Q: What does MACE-MPA-0 (machine-learned potential) give for Nb substituting for Co in L12 TaCo3 (Pm-3m) (1 in 24)?
A: The substitution energy is 1.34 eV.

Task: estimate the PET-OMat-S (machine-learned potential) result for a Ce dopant on a Ta site in orthorhombic LaTaO4 (1 of 4 replaced).
Answer: substitution energy 2.07 eV